Simulation summary

amorphous InGaZnO4 quenched at 3 K/ps, Ga atom (bonded to 4 O; 3.41 Å from the defect) at an O vacancy holding one H (charge -1; as H on metal; the missing O was bonded to 2 In and 1 Ga; nearest metals Ga at 1.5 Å, In at 1.8 Å, In at 2.3 Å, Zn at 3.1 Å and Zn at 3.2 Å)
functional: r²SCAN
remark: not checked against measurements; a learned potential made the glass; it may ionize in a larger cell; metals trap two of the electrons, and in HSE06 such forms are almost never as stable as charge +1; without the cell's charged background, about 0.2 eV higher per unit of positive charge; with the core hole its sign may differ
initial-state Ga 1s core-level shift (CLS) from the mean Ga binding energy in the defect-free film: 0.28 eV
Ga 1s binding energy shift in the initial-state approximation, relative to the same atom without the defect: 0.03 eV